DFT results

At the r2SCAN+U level, CuAgO₂ (space group C2/m, No. 12) shows a G of 19 GPa and a Young's modulus of 51 GPa.
At the DFT-r2SCAN level, SrBa₄O₅ (space group I4/m, No. 87) shows a G of 40 GPa and a Young's modulus of 102 GPa.
According to r2SCAN+rVV10, V₂CaBaO₇ (space group Pnma, No. 62) has a G of 24 GPa and a Young's modulus of 64 GPa.
At the DFT-r2SCAN level, ZnHgTe₂ (space group I4̄2d, No. 122) shows a G of 19 GPa and a Young's modulus of 50 GPa.
At the DFT-r2SCAN level, MoSi₂ (molybdenum disilicide) (space group Fddd, No. 70) shows a G of 131 GPa and a Young's modulus of 328 GPa. Experimentally, MoSi2 (I4/mmm) has a shear modulus of 191 GPa and a Young's modulus of 407 GPa.
According to DFT-r2SCAN, Nb₃MnS₆ (space group P6₃22, No. 182) has a G of 52 GPa and a Young's modulus of 127 GPa.
According to DFT-r2SCAN, TcMo₄SiB₂ (space group Amm2, No. 38) has a G of 130 GPa and a Young's modulus of 339 GPa.
According to DFT-r2SCAN, Zr₁₅MgLi₄N₂₀ (space group I4/m, No. 87) has a G of 161 GPa and a Young's modulus of 391 GPa.
At the DFT-r2SCAN level, Sc2RuN (space group I4mm) shows a G of 73 GPa and a Young's modulus of 192 GPa.
According to r2SCAN+U, MoCu₂O₄ (space group R3̄, No. 148) has a G of 9 GPa and a Young's modulus of 25 GPa.
At the r2SCAN+U level, Fe₂MnO₅ (space group Cc, No. 9) shows a G of 95 GPa and a Young's modulus of 246 GPa.
At the r2SCAN+rVV10 level, Hg3MoO4 (space group P2/c) shows a G of 21 GPa and a Young's modulus of 55 GPa.
According to DFT-r2SCAN, Al₃ZnGeN₅ (space group P2₁, No. 4) has a G of 120 GPa and a Young's modulus of 300 GPa.
According to r2SCAN+rVV10, SnHgCs₂Te₄ (space group C2/c, No. 15) has a G of 5 GPa and a Young's modulus of 15 GPa.
According to DFT-r2SCAN, Cu₂Co₂Ti₃Sb₄ (space group R3̄m, No. 166) has a G of 48 GPa and a Young's modulus of 127 GPa.
At the r2SCAN+U level, NbV₃O₂₀P₄ (space group P4, No. 75) shows a G of 47 GPa and a Young's modulus of 107 GPa.